First-principles data

DFT-r2SCAN predicts that MgPtSi (space group P213) has a heat of formation of -0.64 eV per atom.
DFT-r2SCAN gives Ce2RuN3H (space group Immm) a heat of formation of -1.14 eV per atom.